Simulation summary

KNbO3/LaSc0.75In0.25O3 on BaHf0.25Ti0.75O3(001) was studied in a dielectric-dependent hybrid + spin-orbit coupling, where its hole barrier from the first layer into the second equals 0.166 eV, its theoretical first layer's gap equals 2.82 eV and its theoretical second layer's gap equals 6.41 eV.
Within r²SCAN+rVV10, the face-centered cubic Al (110)/orthorhombic SrHfO3 (001) interface, coincidence cell 3 (remark: this method failed a lab check: work of separation) is found to have a work of separation of 1.90 J/m².
Within r²SCAN+rVV10 with HSE06 band edges, hexagonal Ru (10-10) deposited on tetragonal MgF2 (110), coincidence cell 2 (remark: this method failed a lab check: a barrier's change between two metals on one substrate) is found to have an electron barrier of 3.00 eV and a hole barrier of 6.63 eV.
Within r²SCAN+rVV10, the cubic Fe (111)/trigonal CaO2H2 (0001) interface (remark: this method failed a lab check: work of separation) is found to have a work of separation of 1.01 J/m².
1L MoSi2N4 supported on Pt (110) was studied in r²SCAN+rVV10, where its unrelaxed work of separation equals 0.747 J/m², its spacing equals 2.38 Å, its work function of the contact equals 5.36 eV and its change of vacuum level on adding the sheet equals -1.43 eV.
Within r2SCAN meta-GGA, La in Cu at 650 K is found to have a free energy of segregation to grain boundaries of -1.90 eV, a segregation energy at the deepest site of -2.42 eV and a volume added per dissolved atom of 22.4 Å³.
Within r²SCAN+rVV10, the cubic SrMg (100)/cubic NaBr (100) interface is found to have a shortest distance across of 3.16 Å and an interface dipole of 0.821 eV.
Within r²SCAN+rVV10, Ccce AuSn4(010) on P63/mmc BN(0001), fit 2 (remark: this method failed a lab check: work of separation) is found to have a work of separation of 0.384 J/m².